According to HSE06 ΔSCF on r2SCAN geometries, an In atom (neighbours O at 2.12, 2.14, 2.18, 2.19, 2.44 and 2.59 Å; nearest metal Zn at 3.31 Å; 2.68 Å from the defect) at interstitial H (charge +1; as a hydroxyl; nearest metals In at 2.6 Å, In at 2.6 Å, In at 2.7 Å, In at 2.7 Å and In at 2.8 Å) in a-In–Ga–Zn–O with cation ratio In:Ga:Zn = 5:1:3 (remark: not checked against measurements; a learned potential made the glass; without the cell's charged background, about 0.2 eV higher per unit of positive charge) has a XPS chemical shift ΔE$_{b}$ of the In 3d level relative to its mean in the defect-free film of 0.37 eV.